{"formula": "3C-SiC", "sg": "F-43m", "case": "interstitial Na, in the growth that favours it most, with chemical potentials relative to the elements of 0 eV for Na", "xc": "r2SCAN with HSE06 band edges", "remark": "a lower state may be missing; not checked against measurements", "energy of formation for net charge +1 with the electron chemical potential at the VBM [eV]": 5.21, "defect formation energy at mid-gap [eV]": 6.32}
{"formula": "o-HfO2", "sg": "Pca21", "case": "carbon-on-hafnium substitution (C_Hf), chemical potentials referenced to the elemental phases", "xc": "HSE06", "remark": "a hybrid suits this metal reservoir poorly; not checked against measurements", "energy of formation for net charge -2 with the electron chemical potential at the VBM [eV]": 17.72, "energy of formation for net charge -3 with the electron chemical potential at the VBM [eV]": 22.81, "energy of formation for net charge -4 with the electron chemical potential at the VBM [eV]": 27.96}
{"formula": "cubic BAs", "sg": "F-43m", "case": "Zr on B's site, in the growth that favours it most, with chemical potentials relative to the elements of -2.88 eV for Zr and -0.24 eV for B", "xc": "r2SCAN with HSE06 band edges", "remark": "not checked against measurements", "energy of formation for net charge +1 with the electron chemical potential at the VBM [eV]": 5.39, "energy of formation for net charge -1 with the electron chemical potential at the VBM [eV]": 8.62, "defect formation energy at mid-gap [eV]": 6.31}
{"formula": "ZnInGaO4", "sg": "R3m", "case": "Sr on In's site, in the growth that favours it most, with chemical potentials relative to the elements of -5.3 eV for Sr and -2.98 eV for In", "xc": "r2SCAN with HSE06 band edges", "remark": "not checked against measurements", "energy of formation for net charge +1 with the electron chemical potential at the VBM [eV]": 3.46, "energy of formation for net charge -1 with the electron chemical potential at the VBM [eV]": 3.39, "defect formation energy at mid-gap [eV]": 1.88}
{"formula": "diamond cubic Si", "sg": "Fd-3m", "case": "chromium on a lattice site (Cr_Si), dopant-favourable growth limit, (Δμ_Cr, Δμ_Si) = (-0.79, 0) eV with respect to the elements", "xc": "r2SCAN with HSE06 band edges", "remark": "the defect may not keep this charge in a larger cell; not checked against measurements", "energy of formation for net charge +1 with the electron chemical potential at the VBM [eV]": 3.31, "energy of formation for net charge -2 with the electron chemical potential at the VBM [eV]": 5.88}
{"formula": "anatase (TiO2)", "case": "hydrogen in an interstitial position (H_i), growth conditions chosen to minimise the dopant's formation energy, H chemical potential -0.71 eV referenced to the element", "xc": "r2SCAN with HSE06 band edges", "remark": "not checked against measurements", "energy of formation for net charge +1 with the electron chemical potential at the VBM [eV]": -2.35, "defect formation energy at mid-gap [eV]": -0.53}
{"formula": "orthorhombic GeSe", "case": "magnesium in an interstitial position (Mg_i), growth conditions chosen to minimise the dopant's formation energy, Mg chemical potential -2.57 eV referenced to the element", "xc": "r2SCAN+rVV10 with HSE06 band edges", "remark": "a lower state may be missing; not checked against measurements", "energy of formation for net charge +2 with the electron chemical potential at the VBM [eV]": 1.34, "energy of formation for net charge +1 with the electron chemical potential at the VBM [eV]": 2.20}
{"formula": "YAG (Y3Al5O12)", "sg": "Ia-3d", "case": "silicon-on-aluminum substitution (Si_Al), Wyckoff position 24d, 4-fold coordinated by O, mean distance 1.77 Å, chemical potentials at the lowest formation energy: Δμ(Si) = 0 eV, Δμ(Al) = -1.36 eV (referenced to the elements)", "xc": "r2SCAN with HSE06 band edges", "remark": "not checked against measurements", "energy of formation for net charge +1 with the electron chemical potential at the VBM [eV]": -4.53, "defect formation energy at mid-gap [eV]": -1.41}